Crystal; Case; Theory; Shortest bond from adsorbate Ru to surface Ru [Å]; Shortest bond from adsorbate C to surface Ru [Å]; Shortest bond from adsorbate O to surface Ru [Å]; Shortest bond from adsorbate H to surface Ru [Å]; Longest C-C bond length within the adsorbate [Å]; Longest C-O bond length within the adsorbate [Å]
Ru(CH3C(O)CHC(CH2)O)(acac)(CO)2 adsorbed on Ru(10-15); acac: acetylacetonate; rev-vdW-DF2; 2.65; 2.03; 1.97; 1.99; 1.52; 1.42